First-principles data

Within DFT-r2SCAN, tetragonal BaBeLa2O5 (No. 140) is found to have a net magnetic moment μ of 0.00 Bohr magnetons per atom.